Compound; Space group; System; Functional; Remark; Workfunction [eV]
monoclinic V4 W5; C2/m; (010) surface plane, 8.6 Å thick film; HSE03; -; 4.88
PtAl3; Pnma; (100) surface, 10.2 Å film; HSE12s; -; 4.36
orthorhombic Mo6 Nb1 Ta2 W3; Immm; (001) surface plane, 6.7 Å thick film; HSEsol; -; 4.87
V2NbTa2C5; I4/mmm; (110) surface, 8.7 Å film; hybrid DFT (HSE06); -; 3.75
tetragonal Pt1 Rh1; I4₁/amd; (110) surface plane, 5.4 Å thick film; rev-vdW-DF2; -; 5.38
tetragonal dimagnesium silicide (Mg₂Si); P4/nmm; (100) surface plane, 6.2 Å thick film; DFT (PBEsol); -; 4.01
trigonal C1 Nb1 Se2 Ta1; P3m1; 2D sheet, 1 ML; rev-vdW-DF2; doubtful: the differences between the cells may be largely numerical noise or rounding; 5.21
VNi2Zn; P4/mmm; (110) surface, 9.0 Å film; HISS; -; 4.41
Y2CuGa; -; (110) film, about 7 Å thick, with In for the outermost Ga; DFT (r2SCAN); -; 3.91
monoclinic Ag2 Al1; C2/c; (100) surface plane, 3.5 Å thick film; DFT (r2SCAN); -; 4.33
hexagonal Ni2 W1; P6/mmm; (101̄0) surface plane, 10.5 Å thick film; hybrid DFT (HSE06); -; 4.89
MnSnS4; -; neutral Mn vacancy in a sheet, 36-atom cell; DFT-LDA; -; 6.38